Simulation summary

Within r2SCAN+rVV10, RbLaTa2O7 in P4/mmm is found to have a bulk modulus of 92 GPa.
Ba<sub>5</sub>Ru<sub>2</sub>O<sub>9</sub>Br<sub>2</sub> in P6<sub>3</sub>/mmc, no. 194 was studied in r2SCAN+rVV10, where its bulk modulus equals 44 GPa.
ScNbF<sub>6</sub> in Fm-3m, no. 225 was studied in DFT (r2SCAN), where its bulk modulus equals 90 GPa.
AgSrScTe<sub>3</sub> in Cmcm, no. 63 was studied in r2SCAN+rVV10, where its bulk modulus equals 45 GPa.